1. Ga3InAs4 under +1.2% strain: golden rule on k·p from HSE with spin-orbit coupling, exact exchange interpolated by composition bimolecular radiative recombination coefficient B 1.17 10⁻¹⁰ cm³/s
2. InSb at −2% strain: VASP (HSE06, coarse mesh) bimolecular radiative recombination coefficient B 1.13 10⁻¹⁰ cm³/s, log₁₀ C_hhe (direct) -26.00 cm⁶/s, lowest X- or L-valley energy relative to the Γ conduction-band minimum 0.600 eV
3. Ga3InSb4 under −2% strain: golden rule on k·p from HSE with spin-orbit coupling, exact exchange interpolated by composition bimolecular radiative recombination coefficient B 1.21 10⁻¹⁰ cm³/s
4. GaIn3Sb4 under −2% strain: VASP (mBJ) bimolecular radiative recombination coefficient B 0.451 10⁻¹⁰ cm³/s, log₁₀ C_hhe (direct) -25.97 cm⁶/s, lowest X- or L-valley energy relative to the Γ conduction-band minimum 0.225 eV
5. In2AsP under +1% strain: VASP (HSE06, coarse mesh) bimolecular radiative recombination coefficient B 0.611 10⁻¹⁰ cm³/s, base-10 logarithm of the direct electron Auger coefficient -29.92 cm⁶/s, lowest X- or L-valley energy relative to the Γ conduction-band minimum 0.984 eV
6. GaInSb2 under −1.9% strain: VASP (HSE06, coarse mesh) bimolecular radiative recombination coefficient B 1.40 10⁻¹⁰ cm³/s, base-10 logarithm of the direct electron Auger coefficient -27.09 cm⁶/s, lowest X- or L-valley energy relative to the Γ conduction-band minimum 0.236 eV
7. GaInAs2 under +1.7% strain: VASP (mBJ) bimolecular radiative recombination coefficient B 0.254 10⁻¹⁰ cm³/s, log₁₀ C_hhe (direct) -28.03 cm⁶/s, lowest X- or L-valley energy relative to the Γ conduction-band minimum 0.571 eV
8. In4As3Sb at −1% strain: VASP (HSE06, coarse mesh) bimolecular radiative recombination coefficient B 0.183 10⁻¹⁰ cm³/s, log₁₀ C_hhe (direct) -25.92 cm⁶/s, lowest X- or L-valley energy relative to the Γ conduction-band minimum 0.935 eV
9. GaSb under −1.2% strain: VASP (HSE06, coarse mesh) bimolecular radiative recombination coefficient B 2.68 10⁻¹⁰ cm³/s, base-10 logarithm of the direct electron Auger coefficient -31.75 cm⁶/s, log₁₀ C_hhe (direct) -28.10 cm⁶/s, lowest X- or L-valley energy relative to the Γ conduction-band minimum 0.101 eV